{"formula": "Zr2ScN", "sg": "P63/mmc", "xc": "MACE-MPA-0 (machine-learned potential)", "formation energy [eV/atom]": -0.90}
{"formula": "TiCrP", "sg": "P6̄2m, No. 189", "xc": "RPA@r2SCAN", "formation energy [eV/atom]": -0.97}
{"formula": "CsKGa2Pb2", "sg": "P4mm", "xc": "PET-MAD-S 1.6 (machine-learned potential)", "remark": "doubtful: it relaxed to a cell whose proportions differ from the given one's by over 8%", "formation energy [eV/atom]": -0.25}
{"formula": "Ba2PtCoSb2", "sg": "P-6m2", "xc": "r²SCAN", "remark": "doubtful", "formation energy [eV/atom]": -0.78}